Calculations on Ca₄MnTa₃N₈ (R3̄m) with r2SCAN yield an EFG V_zz (Mn) of 2.60 ×10²¹ V/m², an electric field gradient asymmetry η at the manganese nucleus of 0.00, an absolute value of the nuclear quadrupole coupling constant of manganese of 20.8 MHz, a frequency of the uppermost Mn NQR line of 6.24 MHz, an EFG V_zz (Ta) of 13.5 ×10²¹ V/m² and an electric field gradient asymmetry η at the tantalum nucleus of 0.06.